reaction MoCl5(g) + 5/2 chd(g) → Mo(s) + 5/2 C6H6(g) + 5 HCl(g), chd: 1,3-cyclohexadiene by ωB97M(2) with measured sublimation enthalpies (remark: the same calculation in ωB97M-V missed its lab check) -> ΔH_rxn(298 K) -1.29 eV
reaction Ru(CH3)Cp(CO)2(g) + 8 O2(g) → Ru(s) + 6 CO2(g) + 2 CO(g) + 4 H2O(g) by CCSD(T) with measured sublimation enthalpies -> ΔH_rxn(298 K) -34.97 eV